Computed values

DFT-r2SCAN predicts that the (10-11) surface plane of Ru7B3 [P63mc, hexagonal] (terminated by B over 4 Ru) has a workfunction of 4.83 eV.

DFT-r2SCAN gives the (10-10) surface of ZrIrSn [P-62m] (ending in Zr over Ir) a workfunction of 3.95 eV.

DFT-r2SCAN predicts that the (100) surface plane of half-Heusler HoAuPb (terminated by a half-occupied layer of Au over HoPb) has a workfunction of 3.66 eV.

DFT-r2SCAN predicts that the (0001) surface of CaNi2Si [P63/mmc] (ending in Ni over Si) has a workfunction of 4.97 eV.

DFT-r2SCAN gives the (20-21) surface plane of Y2PtSi3 [P6/mmm, hexagonal] (terminated by PtSi3 over 4 Y) a workfunction of 3.88 eV.

DFT-r2SCAN predicts that the (111) surface plane of Mn5GaSe8 [F-43m, cubic] (terminated by Mn over 3 Se) has a workfunction of 5.85 eV.

DFT-r2SCAN gives the (011) surface plane of CrFeCoGe [Imm2, orthorhombic] (terminated by Ge over Fe) a workfunction of 5.08 eV.

DFT-r2SCAN predicts that the (0001) surface plane of LaAuSn [P63mc, hexagonal] (terminated by Au over Sn) has a workfunction of 4.85 eV.

DFT-r2SCAN gives the (111) surface plane of CrIr3 [Pm-3m, cubic] (terminated by CrIr3 over CrIr3) a workfunction of 5.15 eV.

DFT-r2SCAN gives the (111) surface of VCrMnAl [F-43m] (ending in Cr over Al) a workfunction of 3.34 eV.

DFT-r2SCAN gives the (103) surface plane of CeRu2P2 [I4/mmm, tetragonal] (terminated by Ru over P) a workfunction of 3.56 eV.

DFT-r2SCAN gives the (0001) surface of CaYPd4In2 [P-6m2] (ending in Pd over In) a workfunction of 4.26 eV.

DFT-r2SCAN gives the (013) surface of V6O13 [Fmmm] (ending in O over O and VO) a workfunction of 5.20 eV.

DFT-r2SCAN gives the (11-20) surface plane of Mn3FeSi4 [R3, rhombohedral] (terminated by Si over FeSi) a workfunction of 4.94 eV.

DFT-r2SCAN predicts that the (001) surface plane of Sr2PdZn3Ga4 [P-4m2, tetragonal] (terminated by Zn over 2 Ga) has a workfunction of 4.03 eV.

DFT-r2SCAN predicts that the (0001) surface of Zr3CN2 [P-3m1] (ending in N over Zr) has a workfunction of 6.37 eV.

Experiment gives Mn (I-43m) a work function of 4.08 eV (photoelectric). DFT-r2SCAN gives the (211) surface plane of manganese (Mn) [I-43m, cubic] (terminated by 4 Mn (out of 6 Mn) over 2 Mn) a workfunction of 4.06 eV.

DFT-r2SCAN predicts that the (110) surface plane of A15 V3Al (terminated by 2 V over V) has a workfunction of 3.79 eV.

DFT-r2SCAN predicts that the (001) surface plane of Pt4AlSi3 [Pm, monoclinic] (terminated by Si over Pt) has a workfunction of 4.79 eV.

DFT-r2SCAN gives the (11-21) surface plane of TaV2B6 [P6/mmm, hexagonal] (terminated by 3 B over TaV2) a workfunction of 4.59 eV.

DFT-r2SCAN predicts that the (01-12) surface plane of μ-Mo6Fe7 (terminated by Mo2Fe2 over Fe, Mo, Fe, Mo, Fe, Mo2Fe2 and MoFe2) has a workfunction of 4.44 eV.

DFT-r2SCAN predicts that the (001) surface plane of Dy2CuGe6 [Amm2, orthorhombic] (terminated by 2 Ge over Cu) has a workfunction of 5.29 eV.

DFT-r2SCAN gives the (0001) surface plane of ZrRu6P4 [P-6m2, hexagonal] (terminated by ZrRu3P over Ru3P3) a workfunction of 4.50 eV.

DFT-r2SCAN predicts that the (110) surface of FePt4 [I4/m] (ending in Fe over Pt) has a workfunction of 4.46 eV.